Simulation summary

bare Co(0001) surface, N atom (bonded to 3 Co of the surface) of adsorbed atomic N, coverage 1.19 per nm² / r2SCAN on r2SCAN+rVV10 geometries / ground-state q_Bader(N) -0.94 e / QTAIM charge of N in the presence of the core hole, including the hole's charge -1.01 e / local spin magnetic moment on N in the ground state 0.09 Bohr magnetons / local spin moment of N in the presence of the core hole 0.24 Bohr magnetons / increase in the adsorbate's Bader electron population with the core hole (an overestimate of the charge transfer) 1.07
gold dialuminide (AuAl2) (space group Fm-3m, no. 225), freestanding 1.06-nm-thick (110)-oriented thin film, 5 atomic layers / RPBE on rescaled r2SCAN geometries (remark: this method missed its lab check on elements' work functions) / electron work function 4.45 eV